BaCa4Te5 (C2/m) (biaxially strained by -1.5% in the (001) plane) was studied in DFT (r2SCAN), where its lowest optical-branch frequency at the BZ center (negative for an imaginary mode) equals 55.88 1/cm.

Li2MgTiSe4 (P2/m) was studied in DFT (r2SCAN), where its lowest optical-branch frequency at the BZ center (negative for an imaginary mode) equals -144.3 1/cm.

RbLiGa2S4 (I-4) (+3% biaxial strain in the (100) plane) was studied in DFT (PBEsol), where its lowest optical-branch frequency at the BZ center (negative for an imaginary mode) equals 41.96 1/cm.

Within DFT (r2SCAN), YCo4Ga (F-43m) (-3% axial strain along [001] at fixed cross-section) is found to have a lowest optical-branch frequency at the BZ center (negative for an imaginary mode) of 110.6 1/cm.

LaGe5 (Immm) (ε_biax = +2.25% in the (100) plane, all other strains zero) was studied in DFT (PBEsol), where its lowest optical-branch frequency at the BZ center (negative for an imaginary mode) equals 73.75 1/cm.

Within hybrid DFT (HSE06), Ba2IrO4 (I4/mmm) (uniaxially strained by -1% along [110]) is found to have a lowest optical-branch frequency at the BZ center (negative for an imaginary mode) of 92.75 1/cm.

Hg4SSe2Te (Pmm2) was studied in DFT (PBEsol), where its lowest optical-branch frequency at the BZ center (negative for an imaginary mode) equals 14.70 1/cm, its lattice thermal conductivity at room temperature, averaged over x, y and z equals 0.575 W m-1 K-1 and its direction-averaged lattice contribution to the thermal conductivity at room temperature with every element isotopically pure equals 0.576 W m-1 K-1.

Al3PAs2 (I-4m2) was studied in DFT (PBEsol), where its lowest optical-branch frequency at the BZ center (negative for an imaginary mode) equals 89.37 1/cm, its orientationally averaged electronic relative permittivity εr,∞ equals 9.150 and its long-wavelength refractive index n∞ averaged over polarisation directions equals 3.025.

Within PET-MAD-S 1.6 (machine-learned potential), K2AuAs (Cmcm) is found to have a lowest optical-branch frequency at the BZ center (negative for an imaginary mode) of 44.01 1/cm, a lattice thermal conductivity at room temperature, averaged over x, y and z of 0.811 W m-1 K-1 and a direction-averaged lattice contribution to the thermal conductivity at room temperature with every element isotopically pure of 0.812 W m-1 K-1.

Cr2Pd (P4/nmm) (at 2 GPa) was studied in CHGNet 0.3.0 (machine-learned potential), where its lowest optical-branch frequency at the BZ center (negative for an imaginary mode) equals 47.03 1/cm.

Cs2KMoBrF5 (I4mm) (+3% biaxial strain in the (001) plane) was studied in DFT (PBEsol), where its lowest optical-branch frequency at the BZ center (negative for an imaginary mode) equals 45.88 1/cm.

Ca2As2O7 (P-1) was studied in DFT (PBEsol), where its lowest optical-branch frequency at the BZ center (negative for an imaginary mode) equals 63.53 1/cm, its orientationally averaged electronic relative permittivity εr,∞ equals 3.380 and its long-wavelength refractive index n∞ averaged over polarisation directions equals 1.838.

Within r2SCAN+D3(BJ)-ATM, CaHgO2 (P63/mmc) is found to have a lowest optical-branch frequency at the BZ center (negative for an imaginary mode) of 11.67 1/cm, an orientationally averaged electronic relative permittivity εr,∞ of 3.947, a long-wavelength refractive index n∞ averaged over polarisation directions of 1.987 and a birefringence Δn (ne − no) of 0.280.

Within DFT (PBEsol), Sr2PbO4 (strontium orthoplumbate) (P21/m) (constrained to the Sr2GeO4 lattice) is found to have a lowest optical-branch frequency at the BZ center (negative for an imaginary mode) of -155.9 1/cm, an orientationally averaged electronic relative permittivity εr,∞ of 4.261 and a long-wavelength refractive index n∞ averaged over polarisation directions of 2.064.

CdCN2 (I-42d) (-1.5% biaxial strain in the (100) plane) was studied in DFT (PBEsol), where its lowest optical-branch frequency at the BZ center (negative for an imaginary mode) equals 27.95 1/cm.

Within DFT (PBEsol), AgCd2InS4 (I-42m) (biaxially strained by -4.5% in the (001) plane) is found to have a lowest optical-branch frequency at the BZ center (negative for an imaginary mode) of 38.86 1/cm.

Within HISS, Mn2FeAl (P4/mmm) (constrained to the Mn2FeGa lattice) (remark: doubtful: it relaxed to a cell whose proportions differ from the given one's by over 8%) is found to have a lowest optical-branch frequency at the BZ center (negative for an imaginary mode) of 180.7 1/cm.

Within DFT (r2SCAN), Cs2CaH2F2 (I4/mmm) is found to have a lowest optical-branch frequency at the BZ center (negative for an imaginary mode) of 52.10 1/cm, an orientationally averaged electronic relative permittivity εr,∞ of 2.641, a long-wavelength refractive index n∞ averaged over polarisation directions of 1.625 and a birefringence Δn (ne − no) of -0.009.

Within PET-OMat-S (machine-learned potential), MnFeZn4 (P4/mmm) (uniaxially strained by -0.8% along [100]) is found to have a lowest optical-branch frequency at the BZ center (negative for an imaginary mode) of 64.82 1/cm.

Within hybrid DFT (HSE06), MgHgZn2S4 (R3m) (ε_biax = +2.4% in the (0001) plane, all other strains zero) is found to have a lowest optical-branch frequency at the BZ center (negative for an imaginary mode) of 36.13 1/cm.

Within HSE12s, Pd7Ag (Fm-3m) is found to have a lowest optical-branch frequency at the BZ center (negative for an imaginary mode) of 92.25 1/cm.

Within DFT (PBEsol), BaRhO6I (P312) (+2.25% shear, axes [11-20] and [0001]) is found to have a lowest optical-branch frequency at the BZ center (negative for an imaginary mode) of 83.15 1/cm, an orientationally averaged electronic relative permittivity εr,∞ of 5.650 and a long-wavelength refractive index n∞ averaged over polarisation directions of 2.377.

SiO2 (silica) (Cc) (biaxially strained by +0.8% in the (010) plane) was studied in DFT (PBEsol), where its lowest optical-branch frequency at the BZ center (negative for an imaginary mode) equals 29.54 1/cm, its orientationally averaged electronic relative permittivity εr,∞ equals 2.204 and its long-wavelength refractive index n∞ averaged over polarisation directions equals 1.484. Experimentally, unstrained SiO2 (phase not stated) has an electronic permittivity of 2.3 (square of refractive index). Experimentally, unstrained SiO2 (tridymite, Cc) has a refractive index of 1.47 (at 589 nm, average over directions).

SrMg3SnN4 (Cm) was studied in hybrid DFT (HSE06), where its lowest optical-branch frequency at the BZ center (negative for an imaginary mode) equals 61.82 1/cm.